Simulation summary

compound; system; theory; remark; thermochemical reaction threshold ΔE(0 K) [eV]
O atom elimination from Si(O)H(OH) upon gas-phase electron capture to leave the SiH(OH)⁻ anion; -; CCSD(T)//ωB97X-D3(BJ); not checked against measurements; 5.96
H⁻ + C₂H₅⁺ ion-pair channel of gas-phase C₂H₆ under electron impact; parent molecule: ethane; CCSD(T)//ωB97X-D3(BJ); not checked against measurements; 11.64
gas-phase reaction e + MoBr₂(CO)₂ → MoBr(CO)₂ + Br⁺ + 2e; -; ωB97M-V//ωB97X-D3(BJ); "not checked against measurements; a ground state's spin is unsure"; 15.04
dissociative electron capture by gaseous MoBr₅ to give MoBr₄ + Br⁻; -; B2GP-PLYP-D3(BJ)//ωB97X-D3(BJ); not checked against measurements; -1.68
gas-phase dissociative ionization e⁻ + MgH(OEt) → Mg(OEt) + H⁺ + 2 e⁻; -; B2GP-PLYP-D3(BJ)//ωB97X-D3(BJ); not checked against measurements; 16.44
the gas-phase dissociative electron attachment e⁻ + MgBr(NH2) → MgBr + NH2⁻; -; r²SCAN-D4//ωB97X-D3(BJ); not checked against measurements; 2.76
gas-phase dissociative electron attachment e⁻ + SnMe2(OH) → SnMe(OH)⁻ + CH3; -; B2GP-PLYP-D3(BJ)//ωB97X-D3(BJ); not checked against measurements; 0.60
the gas-phase dissociative ionization e⁻ + GeHMe2 → GeHMe + CH3⁺ + 2 e⁻; -; PBE0-D3(BJ)//ωB97X-D3(BJ); not checked against measurements; 12.18
gas-phase dissociative electron attachment e⁻ + SeCl(NMe2) → Se(NMe2)⁻ + Cl; -; B2GP-PLYP-D3(BJ)//ωB97X-D3(BJ); not checked against measurements; 1.12
gas-phase dissociative electron attachment e⁻ + ZnMe2 → ZnMe⁻ + CH3; -; ωB97M-V//ωB97X-D3(BJ); not checked against measurements; 2.37
the gas-phase ion-pair formation e⁻ + GeBr2 → GeBr⁺ + Br⁻ + e⁻; -; CCSD(T)//ωB97X-D3(BJ); not checked against measurements; 7.41
gas-phase dissociative ionization e⁻ + Ge(OEt)3 → Ge(OEt)2⁺ (rearranged) + OEt + 2 e⁻; -; B2GP-PLYP-D3(BJ)//ωB97X-D3(BJ); "not checked against measurements; a structure keeps a stray imaginary mode"; 10.12
the gas-phase dissociative electron attachment e⁻ + TaCl3(OEt) → TaCl3 + OEt⁻; -; B2GP-PLYP-D3(BJ)//ωB97X-D3(BJ); "not checked against measurements; a ground state's spin is unsure"; 3.06
the gas-phase ion-pair formation e⁻ + Nb(SiH3)Cl4 → NbCl4⁻ + SiH3⁺ + e⁻; -; ωB97M-V//ωB97X-D3(BJ); "not checked against measurements; far from the other functionals"; 6.65
dissociative electron ionisation of isolated Co(CO)₂(NO)(PH₃) (products: Co(CO)(NO)(PH₃), CO⁺, 2 e⁻); -; PBE0-D3(BJ)//ωB97X-D3(BJ); not checked against measurements; 15.48
gas-phase ion-pair formation e⁻ + SnMe2(OH) → SnMe2⁺ + OH⁻ + e⁻; -; r²SCAN-D4//ωB97X-D3(BJ); not checked against measurements; 8.87
gas-phase dissociative electron attachment e⁻ + MgEt(NH2) → MgEt + NH2⁻; -; PBE0-D3(BJ)//ωB97X-D3(BJ); not checked against measurements; 2.80
gas-phase dissociative ionization e⁻ + Si(NH2)(OMe)3 → Si(NH2)(OMe)2⁺ + OCH3 + 2 e⁻; -; r²SCAN-D4//ωB97X-D3(BJ); not checked against measurements; 10.87
gas-phase electron-impact dissociative ionization e + ZrCl(OH)₂ → ZrCl(OH)⁺ + OH + 2e; -; PBE0-D3(BJ)//ωB97X-D3(BJ); not checked against measurements; 12.23
the gas-phase dissociative ionization e⁻ + Cu(OMe) → Cu + OCH3⁺ (rearranged) + 2 e⁻; -; ωB97M-V//ωB97X-D3(BJ); not checked against measurements; 9.64
gas-phase reaction e + SiH₂FI → SiH₂F + I⁺ + 2e; -; B2GP-PLYP-D3(BJ)//ωB97X-D3(BJ); not checked against measurements; 13.52
the gas-phase dissociative electron attachment e⁻ + PO(OMe)2 → P(OMe)2 + O⁻; -; r²SCAN-D4//ωB97X-D3(BJ); not checked against measurements; 4.09
gas-phase dissociative ionization e⁻ + GeMeF3 → GeMeF2 + F⁺ + 2 e⁻; -; PBE0-D3(BJ)//ωB97X-D3(BJ); not checked against measurements; 22.78
the gas-phase ion-pair formation e⁻ + RuBr2 → RuBr⁺ + Br⁻ + e⁻; -; r²SCAN-D4//ωB97X-D3(BJ); not checked against measurements; 8.24
gas-phase ion-pair formation e⁻ + SeMe(vinyl) → SeMe⁻ + C2H3⁺ + e⁻; -; PBE0-D3(BJ)//ωB97X-D3(BJ); not checked against measurements; 10.17
Pd⁺ + Br⁻ ion-pair channel in gas-phase electron–PdBr collisions; -; PBE0-D3(BJ)//ωB97X-D3(BJ); "not checked against measurements; includes a large, rough spin-orbit shift"; 7.57
O⁻ + SeOBr⁺ ion-pair channel of gas-phase SeO₂Br under electron impact; -; ωB97M-V//ωB97X-D3(BJ); not checked against measurements; 10.29
the gas-phase dissociative ionization e⁻ + WO2H → WO2⁺ + H + 2 e⁻; -; r²SCAN-D4//ωB97X-D3(BJ); not checked against measurements; 12.03
gas-phase reaction e + ReO₃Br → ReO₂Br + O⁺ + 2e; -; CCSD(T)//ωB97X-D3(BJ); "not checked against measurements; some of this molecule's thresholds have a large triples correction"; 19.43
gas-phase dissociative ionization e⁻ + SiH3(NsBu2) → SiH3 + NsBu2⁺ (rearranged) + 2 e⁻; -; B2GP-PLYP-D3(BJ)//ωB97X-D3(BJ); not checked against measurements; 8.18
the gas-phase dissociative ionization e⁻ + HfCl4(PH3) → HfCl3(PH3) + Cl⁺ + 2 e⁻; -; r²SCAN-D4//ωB97X-D3(BJ); not checked against measurements; 18.08
gas-phase dissociative ionization e⁻ + MoF5(NHtBu) → MoF5 + NHtBu⁺ (rearranged) + 2 e⁻; -; ωB97M-V//ωB97X-D3(BJ); not checked against measurements; 6.90